First-principles data

| formula | space group | functional | formation energy from the elements [eV/atom] |
|---|---|---|---|
| layered lithium chromite | R-3m | r2SCAN+U | -2.4 |